Calculated properties

thermal atomic layer deposition of PtSi from sequential Pt(PF3)4 and SiH4 pulses on the silicon-terminated PtSi(011) surface (lattice parameters b < a < c), doses: 10 Pa for 2 s then 100 Pa for 10 s, with 5 s purges; a mean-field microkinetic model on r2SCAN+rVV10//rev-vdW-DF2 (worse than guessing on published processes) (remark: this model missed its lab check; growth from the precursor alone may be false; its growth probably isn't truly self-limited; saturation is unsure, as dense layers rebuild the surface; unlimited, CVD-like growth from an endless supply of gas); net Pt GPC at 300 °C 0.23 atoms/nm²; net Si GPC at 300 °C 0.23 atoms/nm²
atomic layer deposition (thermal) of platinum on Pt(111) from Pt(CH3)2(cod), first O2 and then NH3, doses: 10 Pa for 2 s then 100 Pa for 10 s then 100 Pa for 10 s, with 5 s purges, cod: 1,5-cyclooctadiene; a mean-field microkinetic model on rev-vdW-DF2 (worse than guessing on published processes) (remark: this model missed its lab check; the precursor already loosens a ligand as it lands; the model has no sink for the precursor's carbon, so any that stays limits growth; no growth of Pt, with solid C favoured; that may be false, as this functional puts deposition too far uphill); net Pt GPC at 100 °C 0.00 atoms/nm²